With HSE06, we obtain for KCaIBr2 (Cmcm) a theoretical smallest direct band-gap energy Eg,dir of 4.85 eV, a theoretical electronic band gap Eg with SOC included of 4.70 eV and a theoretical minimum vertical band gap in the presence of SOC of 4.70 eV.